Compound  Space group  Case  Functional  N(E) within ~0.2 eV of E$_F$ [states/eV per atom]
Ta4Al2CN  P-3m1  (11-20) surface, 6.0 Å film  r2SCAN meta-GGA  0.591